First-principles data

Within MACE-MPA-0 (machine-learned potential), S substituting for N in δ′-NbN (space group P63/mmc) (1 in 18) is found to have a substitutional energy of 2.7 eV.

Within PET-OMAD-S (machine-learned potential), arsenic at the sulfur position (next to 3 Mo) in TaMoS4 (space group P-6m2, hexagonal) (1/36 substitution) (remark: doubtful: it includes the strain energy of another functional's geometry) is found to have a substitutional energy of 1.4 eV.

Nitrogen at the oxygen position (site 3 of 3) in thallium metavanadate (TlVO3) (space group Pbcm, orthorhombic) (1/24 substitution) was studied in r²SCAN (remark: doubtful: it includes the strain energy of another functional's geometry), where its substitutional energy equals 4.9 eV.

Within PBE, La substituting for Ba in Ba2ZrPbO6 (space group Fm-3m) (1 in 8) (remark: doubtful: it includes the strain energy of another functional's geometry) is found to have a substitutional energy of -0.1 eV.

Hg substituting for In in Sc5In2N7 (space group Immm) (1 in 4) was studied in PET-OMat-S (machine-learned potential), where its substitutional energy equals 2.9 eV.

Within r2SCAN+D3(BJ)-ATM, C substituting for As (6-fold site) in As2S3 (space group C2/m) (1 in 12) (remark: doubtful: it includes the strain energy of another functional's geometry) is found to have a substitutional energy of 2.6 eV.

Chlorine at the selenium position (site 2 of 4) in ordered NbW0.5Mo0.5Se4 (space group Pmm2, orthorhombic) (1/16 substitution) was studied in rev-vdW-DF2, where its substitutional energy equals -1.2 eV.

Selenium at the iodine position in demicheleite-(I) (bismuth sulfoiodide) (1/8 substitution) was studied in r2SCAN+D4 (remark: doubtful: it includes the strain energy of another functional's geometry), where its substitutional energy equals 1.8 eV.

Zirconium at the bismuth position (site 1 of 3) in Bi3SbTe6 (space group Cm, monoclinic) (1/9 substitution) was studied in PBE+D3(BJ), where its substitutional energy equals -1.0 eV.

Within r2SCAN+D3(BJ)-ATM, copper at the silver position (next to 12 Ag) in Ag3Al4 (space group I4/mmm, tetragonal) (1/15 substitution) (remark: doubtful: it includes the strain energy of another functional's geometry) is found to have a substitutional energy of 0.4 eV.

Arsenic at the selenium position (site 3 of 6) in ordered W0.5Mo0.5Te0.5Se1.5 (space group P1, triclinic) (1/12 substitution) was studied in r2SCAN+rVV10, where its substitutional energy equals 1.5 eV.

As substituting for Te (site 1 of 4) in WSTe (space group P3m1) (1 in 12) was studied in PET-OMAD-S (machine-learned potential) (remark: doubtful: it includes the strain energy of another functional's geometry), where its substitutional energy equals -0.2 eV.

Bismuth at the germanium position in ordered Ge0.5Si0.5O2 (space group Cmmm, orthorhombic) (1/4 substitution) was studied in SCAN (remark: doubtful: it includes the strain energy of another functional's geometry), where its substitutional energy equals 6.2 eV.

Zn substituting for Al (next to 9 Al and 2 Ru) in RuCuAl12 (space group Amm2) (1 in 48) was studied in r2SCAN+D3(BJ)-ATM (remark: doubtful: it includes the strain energy of another functional's geometry), where its substitutional energy equals 0.2 eV.

Within PBEsol, sulfur at the nitrogen position (next to 1 Hf, 1 Nb and 4 Zr) in Hf2Zr3NbN6 (space group P2/m, monoclinic) (1/12 substitution) is found to have a substitutional energy of 2.5 eV.

Chlorine at the tellurium position in PtSTe (space group P-3m1, trigonal) (1/8 substitution) was studied in rev-vdW-DF2, where its substitutional energy equals -0.4 eV.

Silicon at the gallium position (site 2 of 2) in ordered Ga0.4Al0.6As (space group Cm, monoclinic) (1/6 substitution) was studied in r²SCAN (remark: doubtful), where its substitutional energy equals 1.8 eV.

Phosphorus at the germanium position (site 1 of 3) in ordered Si0.5Ge0.375Sn0.125 (space group P3m1, trigonal) (1/12 substitution) was studied in MACE-MPA-0 (machine-learned potential), where its substitutional energy equals 0.0 eV.

Within SevenNet-l3i5 (machine-learned potential), zinc at the aluminum position in A15 V3Al (1/8 substitution) is found to have a substitutional energy of 0.5 eV.

Within r2SCAN+D3(BJ), selenium at the bismuth position in In3AlAs3Bi (space group Amm2, orthorhombic) (1/4 substitution) is found to have a substitutional energy of -1.4 eV.

Within PBEsol, phosphorus at the selenium position in manganese selenide (MnSe) (space group R-3m, rhombohedral) (1/14 substitution) is found to have a substitutional energy of 0.6 eV.

Within TPSS, bismuth at the tin position in delta-AuSn (1/16 substitution) (remark: doubtful: it includes the strain energy of another functional's geometry) is found to have a substitutional energy of 0.4 eV.

Substitutional arsenic in silicon (Si) (space group Ia-3, cubic) (1/32 substitution) was studied in AM05 (remark: doubtful: it includes the strain energy of another functional's geometry), where its substitutional energy equals 0.2 eV.

Within PBE, P substituting for N in w-BN (space group P63mc) (1 in 24) (remark: doubtful: it includes the strain energy of another functional's geometry) is found to have a substitutional energy of 6.4 eV.